First-principles data

GFN1-xTB (tight binding) predicts that Al3P2As (space group Imm2) (+1.6% (001) biaxial strain, out-of-plane dimension fixed) has an energy difference ΔE with respect to the unstrained lattice of 5.045 meV/atom and an average in-plane stress (σxx + σyy)/2 (tensile > 0) of 2.256 GPa.
r2SCAN meta-GGA predicts that Ga4CO4 (space group I-4) (uniaxial strain ∥ [110]: +1.5%, transverse dimensions constant) has an energy difference ΔE with respect to the unstrained lattice of 1.785 meV/atom and a σ (uniaxial, tension positive) of 2.951 GPa.
SCAN+rVV10 gives InGa3Te3S (space group P3m1) (+1% biaxial strain in the (0001) plane) (remark: doubtful: the cell isn't fully relaxed) an energy difference ΔE with respect to the unstrained lattice of 1.415 meV/atom and an average in-plane stress (σxx + σyy)/2 (tensile > 0) of 0.912 GPa.
DFT (PBEsol) predicts that Mg2LaZn2 (space group I4/mmm) ((110) biaxial strain, ε = -3%) (remark: doubtful) has an energy difference ΔE with respect to the unstrained lattice of 12.98 meV/atom.
DFT (PBEsol) gives Ti4Pt4In2BiSb (space group I-4) (+3% uniaxial deformation along [110]) an energy difference ΔE with respect to the unstrained lattice of 8.083 meV/atom and a σ (uniaxial, tension positive) of 4.431 GPa.
DFT (PBEsol) gives Zn4SSe3 (space group P3m1) ((0001) biaxial strain, ε = -0.5%) an energy difference ΔE with respect to the unstrained lattice of 0.462 meV/atom and an average in-plane stress (σxx + σyy)/2 (tensile > 0) of -0.691 GPa.
PET-MAD-S 1.6 (machine-learned potential) predicts that NaCl-type ScS (-1.5% uniaxial deformation along [001]) has an energy difference ΔE with respect to the unstrained lattice of 3.077 meV/atom and a σ (uniaxial, tension positive) of -3.812 GPa.
DFT (PBEsol) predicts that Ruddlesden-Popper Ba2ZrO4 (+4.5% shear deformation between [110] and [001]) has an energy difference ΔE with respect to the unstrained lattice of 4.685 meV/atom and a shear stress of 2.024 GPa.
MACE-MPA-0+D3(BJ) (machine-learned potential) predicts that CuNbO3 (space group C2/m) (+2% (001) biaxial strain, out-of-plane dimension fixed) has an energy difference ΔE with respect to the unstrained lattice of 4.743 meV/atom and an average in-plane stress (σxx + σyy)/2 (tensile > 0) of 2.740 GPa.
DFT-LDA predicts that fluorite-type SrCl2 (space group Fm-3m) (-4.5% biaxial strain in the (001) plane) has an energy difference ΔE with respect to the unstrained lattice of 32.85 meV/atom and an average in-plane stress (σxx + σyy)/2 (tensile > 0) of -4.723 GPa.
MEAM (force field) gives VPt3 (space group Pm-3m) (-1% uniaxial strain along [111]) an energy difference ΔE with respect to the unstrained lattice of 1.289 meV/atom and a σ (uniaxial, tension positive) of -2.992 GPa.
PET-OMat-S (machine-learned potential) gives Cd3Hg2Se5 (space group R3m) ((10-10) biaxial strain, ε = +1%) an energy difference ΔE with respect to the unstrained lattice of 1.203 meV/atom and an average in-plane stress (σxx + σyy)/2 (tensile > 0) of 0.628 GPa.
DFT (PBEsol) gives TaNb5As2P4 (space group Imm2) ((001) biaxial strain, ε = -3%) an energy difference ΔE with respect to the unstrained lattice of 34.42 meV/atom and an average in-plane stress (σxx + σyy)/2 (tensile > 0) of -11.23 GPa.
rVV10 predicts that Sb2Se2Te (space group R3m) (-1.2% uniaxial deformation along [1-100]) has an energy difference ΔE with respect to the unstrained lattice of 0.802 meV/atom and a σ (uniaxial, tension positive) of -0.710 GPa.
PET-OMat-S (machine-learned potential) gives stannite-type Cu2HgSiTe4 (uniaxial strain ∥ [100]: +1.6%, transverse dimensions constant) an energy difference ΔE with respect to the unstrained lattice of 1.520 meV/atom and a σ (uniaxial, tension positive) of 1.033 GPa.
spline MEAM (force field) gives Si (space group Ia-3) (+1.5% biaxial strain in the (110) plane, other dimensions held) an energy difference ΔE with respect to the unstrained lattice of 8.996 meV/atom and an average in-plane stress (σxx + σyy)/2 (tensile > 0) of 4.324 GPa.